{"compound": "LiAgO", "space_group": "I4/mmm", "method": "G0W0@r2SCAN (with r2SCAN's spin-orbit coupling added)", "theoretical least direct gap by G0W0 with spin-orbit coupling [eV]": 3.14, "theoretical excess of the least direct gap over the band gap by G0W0 with spin-orbit coupling [eV]": 0.55}
{"compound": "PtMo₂O₈", "space_group": "P2/c", "system": "O-site N", "method": "r2SCAN+rVV10, against HSE06's band edges", "remark": "relaxed again to an a axis 9% shorter than its try's", "defect's donor level, below the conduction-band bottom [eV]": 1.52, "defect's acceptor level, above the valence-band top [eV]": 1.44, "defect's deepest level, from the nearer band edge [eV]": 0.98, "peak energy of the acceptor's emission [eV]": 0.77, "defect's classical barrier to capture [eV]": 0.22}
{"compound": "η-Fe₅Si₃", "system": "(0001) surface plane, slab: large", "method": "RPBE", "adsorption energy of H by RPBE [eV]": -0.48}
{"compound": "La₁₀Cu₇O₂₂", "space_group": "Cmmm", "method": "r2SCAN+U+rVV10", "largest atomic moment [μB]": 0.61, "magnetisation [T]": 0.00, "lead of parallel spins over the best other order [meV per magnetic atom]": -161}
{"compound": "monoclinic silver carbonate", "system": "(111̄) surface plane", "method": "DFT-r2SCAN", "surface energy [J/m2]": 0.3}
{"compound": "Ca₅LaCu₁₆Al₇", "space_group": "I4mm", "method": "DFT-r2SCAN", "bulk modulus [GPa]": 78}
{"compound": "Cs30CdGe32", "space_group": "P2", "system": "(010) surface", "method": "DFT-r2SCAN", "remark": "may be polar", "surface energy [J/m2]": 0.2}
{"compound": "SrCu2Al2", "space_group": "I4/mmm", "system": "(114) surface", "method": "DFT-r2SCAN", "surface energy [J/m2]": 1.1}
{"compound": "Cu2ZnTiO4", "space_group": "P2/m", "method": "DFT-r2SCAN", "density [g/cm³]": 5.52, "energy above competing phases [meV/atom]": 51, "cohesive energy [eV/atom]": 4.97}
{"compound": "LiMgAlTeO₆", "space_group": "R3", "method": "DFT-r2SCAN", "volume [Å³/atom]": 10}
{"compound": "MgCdS₂", "space_group": "R32", "method": "DFT-r2SCAN", "energy of formation [eV/atom]": -1.1}
{"compound": "MoO(SO₄)", "space_group": "P4/n", "system": "(101) surface plane", "method": "DFT-r2SCAN", "ionization energy [eV]": 6.4}
{"compound": "Ba5Sc6O14", "space_group": "Cmc21", "method": "DFT-HSE06", "theoretical least direct gap [eV]": 5.06}
{"compound": "PbLa2Sb2Te3", "space_group": "P4/nmm", "system": "(001) surface", "method": "RPBE", "remark": "on (001), O next to Pb, H to Te", "energy of H2O's fragments side by side in RPBE [eV]": 1.32}
{"compound": "Cu₅O₅N", "space_group": "P1̄", "method": "r2SCAN+U+rVV10", "volume [Å³/atom]": 11}
{"compound": "Lu₂HfO₄S", "space_group": "R3̄m", "method": "DFT-r2SCAN", "electronic permittivity by r2SCAN": 4.96}
{"compound": "Ca3Ga", "space_group": "Pm-3m", "method": "DFT-r2SCAN", "energy of formation [eV/atom]": -0.1}
{"compound": "NiV₉O₁₅", "space_group": "P1̄", "method": "DFT-r2SCAN", "energy of formation [eV/atom]": -2.5}
{"compound": "PrOsSi", "space_group": "I41md", "method": "DFT-r2SCAN", "volume [Å³/atom]": 21}
{"compound": "Hf₂B₂O₇", "space_group": "Pnma", "method": "DFT-HSE06", "theoretical band gap [eV]": 6.6}
{"compound": "LiCa₃SbO₆", "space_group": "R3̄c", "method": "DFT-r2SCAN", "volume [Å³/atom]": 13}
{"compound": "CaLaAlO₄", "space_group": "Pnma", "method": "DFT-HSE06", "energy of formation [eV/atom]": -3.3}
{"compound": "Pt9Al", "space_group": "P-1", "system": "(10-2) surface", "method": "DFT-r2SCAN", "work function [eV]": 5.6}
{"compound": "TiNbO₃(PO₄)", "space_group": "P2₁", "method": "DFT-HSE06", "theoretical band gap [eV]": 3.9}